First-principles data

Crystal	Symmetry	Case	Functional	Remark	Direction-averaged hole mass mh (harmonic mean) [m_e]
InGaZnO4	R3m	+2% biaxial strain in the (0001) plane	DFT-PBEsol	doubtful	1.003
MgZn₄CdSe₆	C2, no. 5	-	DFT-PBEsol	-	0.249